Computed values

Q: What does HSE06 on r2SCAN geometries give for a Ga atom (bonded to 6 O; to 5 O without the defect; 2.51 Å from the defect) at interstitial H (charge -1; as a hydroxyl; nearest metals Zn at 2.4 Å, Ga at 2.4 Å, Ga at 2.4 Å, Ga at 2.5 Å and Ga at 2.7 Å) in amorphous mixed oxide of indium, gallium and zinc in the atomic proportions 1:4:1 (remark: such values missed their lab check; a learned potential made the glass; metals trap two of the electrons, and in HSE06 such forms are almost never as stable as charge +1; includes a lasting rearrangement of the glass)?
A: The quadrupole coupling C_Q of ⁷¹Ga is -18.2 MHz.